First-principles data

At the LAK on r²SCAN geometries level, a Ga atom (bonded to 5 O; 3.89 Å from the defect) at an O vacancy holding one H (charge +1; as H on metal; the missing O was bonded to 3 Ga; nearest metals Ga at 1.8 Å, Ga at 1.8 Å, Ga at 2.6 Å, Ga at 3.1 Å and Ga at 3.4 Å) in amorphous Ga2O3 (remark: such values missed their lab check; a learned potential made the glass) shows a ⁷¹Ga quadrupole coupling constant (C_Q) of 10.6 MHz.
According to HSE06 on r²SCAN geometries, a Ga atom (neighbours O at 1.80, 1.83 and 1.94 Å; H at 1.58 Å; nearest metal Zn at 2.93 Å; 1.58 Å from the defect) at an O vacancy holding two H (charge +2; as one H on metal and a hydroxyl; the missing O was bonded to 1 In, 1 Ga and 2 Zn; nearest metals Ga at 1.8 Å, Zn at 2.1 Å, In at 2.5 Å, Zn at 2.9 Å and Zn at 3.5 Å) in amorphous In-Ga-Zn oxide (In:Ga:Zn = 4:2:3) (remark: such values missed their lab check; a learned potential made the glass) has a ⁷¹Ga quadrupole coupling constant (C_Q) of 25.3 MHz and a quadrupolar asymmetry parameter ηQ of 0.34.
According to r²SCAN, a Ga atom (bonded to 4 O; 3.96 Å from the defect) at an O vacancy (charge 0; the missing O was bonded to 3 Ga; nearest metals Ga at 1.6 Å, Ga at 1.7 Å, Ga at 2.4 Å, Ga at 2.8 Å and Ga at 3.2 Å) in a-In–Ga–Zn–O with cation ratio In:Ga:Zn = 1:4:1 (remark: such values missed their lab check; a learned potential made the glass) has a ⁷¹Ga quadrupole coupling constant (C_Q) of 23.2 MHz and a quadrupolar asymmetry parameter ηQ of 0.55.
At the LAK on r²SCAN geometries level, a Ga atom (bonded to 5 O; 3.73 Å from the defect) at an O vacancy (charge 0; the missing O was bonded to 1 Ga and 2 Zn; nearest metals Ga at 1.5 Å, Zn at 1.7 Å, Zn at 1.9 Å, Ga at 2.7 Å and Ga at 2.7 Å) in amorphous InGaZnO₄ quenched at 270 K/ps (remark: such values missed their lab check; a learned potential made the glass; includes a lasting rearrangement of the glass) shows a ⁷¹Ga quadrupole coupling constant (C_Q) of 20.4 MHz.
According to r²SCAN, a Ga atom (bonded to 5 O; 3.77 Å from the defect) at interstitial H (charge +1; as a hydroxyl; nearest metals Ga at 2.7 Å, In at 2.8 Å, In at 2.8 Å, In at 2.8 Å and Zn at 2.9 Å) in amorphous In-Ga-Zn oxide (In:Ga:Zn = 3:1:2) (remark: such values missed their lab check; a learned potential made the glass; includes a lasting rearrangement of the glass; the sign means little, as η is near 1) has a ⁷¹Ga quadrupole coupling constant (C_Q) of 16.8 MHz and a quadrupolar asymmetry parameter ηQ of 0.98.
According to r²SCAN, a Ga atom (bonded to 4 O; 3.72 Å from the defect) at an O vacancy (charge 0; the missing O was bonded to 1 Ga and 2 Zn; nearest metals Zn at 1.3 Å, Ga at 1.8 Å, Zn at 2.8 Å, Ga at 3.0 Å and Zn at 3.1 Å) in amorphous Ga-Zn-O with Ga:Zn = 2:1 (remark: such values missed their lab check; a learned potential made the glass; includes a lasting rearrangement of the glass) has a ⁷¹Ga quadrupole coupling constant (C_Q) of 21.2 MHz and a quadrupolar asymmetry parameter ηQ of 0.30.
At the LAK on r²SCAN geometries level, a Ga atom (bonded to 5 O; 3.81 Å from the defect) at interstitial H (charge +1; as a hydroxyl; nearest metals In at 2.6 Å, In at 2.7 Å, In at 2.7 Å, Zn at 2.8 Å and Ga at 3.2 Å) in a-In–Ga–Zn–O with cation ratio In:Ga:Zn = 2:1:1 (remark: such values missed their lab check; a learned potential made the glass) shows a ⁷¹Ga quadrupole coupling constant (C_Q) of 6.7 MHz.
At the LAK on r²SCAN geometries level, a Ga atom (bonded to 4 O at 1.81 to 1.96 Å) in a-In–Ga–Zn–O with cation ratio In:Ga:Zn = 2:2:1 (defect-free quenched configuration #2) (remark: such values missed their lab check; a learned potential made the glass) shows a ⁷¹Ga quadrupole coupling constant (C_Q) of 23.0 MHz.
At the LAK on r²SCAN geometries level, a Ga atom (bonded to 4 O; 3.97 Å from the defect) at an O vacancy holding one H (charge -1; as H on metal; the missing O was bonded to 2 In, 1 Ga and 1 Zn; nearest metals In at 2.0 Å, In at 2.2 Å, Ga at 2.2 Å, Zn at 2.3 Å and Ga at 3.5 Å) in amorphous In-Ga-Zn oxide (In:Ga:Zn = 1:3:2) (remark: such values missed their lab check; a learned potential made the glass; metals trap two of the electrons, and in HSE06 such forms are almost never as stable as charge +1) shows a ⁷¹Ga quadrupole coupling constant (C_Q) of 16.2 MHz.
At the r²SCAN level, a Ga atom (bonded to 4 O; 3.16 Å from the defect) at an O vacancy holding one H (charge +1; as H on metal; the missing O was bonded to 2 Ga and 1 Zn; nearest metals Zn at 1.9 Å, Ga at 1.9 Å, Ga at 1.9 Å, Ga at 3.2 Å and Ga at 3.4 Å) in amorphous In-Ga-Zn oxide (In:Ga:Zn = 1:1:4) (remark: such values missed their lab check; a learned potential made the glass) shows a ⁷¹Ga quadrupole coupling constant (C_Q) of -8.0 MHz and a quadrupolar asymmetry parameter ηQ of 0.41.
At the LAK on r²SCAN geometries level, a Ga atom (bonded to 4 O; 2.29 Å from the defect) at interstitial H (charge +1; as a hydroxyl; nearest metals Ga at 2.3 Å, In at 2.5 Å, Ga at 2.7 Å, Ga at 2.8 Å and In at 3.1 Å) in amorphous In-Ga-O with In:Ga = 1:2 (remark: such values missed their lab check; a learned potential made the glass) shows a ⁷¹Ga quadrupole coupling constant (C_Q) of -9.2 MHz.
At the HSE06 on r²SCAN geometries level, a Ga atom (bonded to 4 O; 3.10 Å from the defect) at interstitial H (charge -1; as a hydroxyl; nearest metals Ga at 2.4 Å, In at 2.8 Å, In at 2.9 Å, In at 3.1 Å and Ga at 3.1 Å) in a-In–Ga–Zn–O with cation ratio In:Ga:Zn = 3:2:1 (remark: such values missed their lab check; a learned potential made the glass; metals trap two of the electrons, and in HSE06 such forms are almost never as stable as charge +1; includes a lasting rearrangement of the glass) shows a ⁷¹Ga quadrupole coupling constant (C_Q) of 25.0 MHz.
At the HSE06 on r²SCAN geometries level, a Ga atom (bonded to 5 O; 3.48 Å from the defect) at interstitial H (charge -1; as a hydroxyl; nearest metals Ga at 2.3 Å, Zn at 2.4 Å, Ga at 2.5 Å, Ga at 2.6 Å and Ga at 2.7 Å) in amorphous Ga-Zn-O with Ga:Zn = 5:1 (remark: such values missed their lab check; a learned potential made the glass; metals trap two of the electrons, and in HSE06 such forms are almost never as stable as charge +1; includes a lasting rearrangement of the glass) shows a ⁷¹Ga quadrupole coupling constant (C_Q) of 12.5 MHz.
At the r²SCAN level, a Ga atom (bonded to 6 O at 1.88 to 2.07 Å) in amorphous In-Ga-O with In:Ga = 1:5 (defect-free quenched configuration #1) (remark: such values missed their lab check; a learned potential made the glass) shows a ⁷¹Ga quadrupole coupling constant (C_Q) of -9.7 MHz and a quadrupolar asymmetry parameter ηQ of 0.53.
According to LAK on r²SCAN geometries, a Ga atom (bonded to 4 O at 1.84 to 1.91 Å) in a-In–Ga–Zn–O with cation ratio In:Ga:Zn = 1:1:2 (defect-free quenched configuration #3) (remark: such values missed their lab check; a learned potential made the glass; the sign means little, as η is near 1) has a ⁷¹Ga quadrupole coupling constant (C_Q) of -11.5 MHz.
At the LAK on r²SCAN geometries level, a Ga atom (neighbours O at 1.80, 1.85, 1.89 and 1.89 Å; nearest metal Ga at 2.91 Å; 2.92 Å from the defect) at interstitial H (charge +1; as a hydroxyl; nearest metals Ga at 2.6 Å, Zn at 2.6 Å, Ga at 2.6 Å, Ga at 2.9 Å and Ga at 3.3 Å) in a-In–Ga–Zn–O with cation ratio In:Ga:Zn = 2:3:1 (remark: such values missed their lab check; a learned potential made the glass; the sign means little, as η is near 1) shows a ⁷¹Ga quadrupole coupling constant (C_Q) of -13.8 MHz and a quadrupolar asymmetry parameter ηQ of 0.99.
According to r²SCAN, a Ga atom (bonded to 4 O; 3.65 Å from the defect) at an O vacancy holding one H (charge +1; as H on metal; the missing O was bonded to 1 Ga and 3 Zn; nearest metals Zn at 1.5 Å, Zn at 2.1 Å, Zn at 2.1 Å, Ga at 2.4 Å and Zn at 3.4 Å) in amorphous Ga-Zn-O with Ga:Zn = 1:5 (remark: such values missed their lab check; a learned potential made the glass; the sign means little, as η is near 1) has a ⁷¹Ga quadrupole coupling constant (C_Q) of -5.6 MHz and a quadrupolar asymmetry parameter ηQ of 0.99.
According to HSE06 on r²SCAN geometries, a Ga atom (bonded to 5 O; 3.34 Å from the defect) at interstitial H (charge -1; as H on metal; nearest metals In at 1.8 Å, In at 1.9 Å, Ga at 3.1 Å, Ga at 3.3 Å and In at 3.3 Å) in a-In–Ga–Zn–O with cation ratio In:Ga:Zn = 10:1:1 (remark: such values missed their lab check; a learned potential made the glass; usually not the lowest form at this charge; includes a lasting rearrangement of the glass) has a ⁷¹Ga quadrupole coupling constant (C_Q) of 21.8 MHz.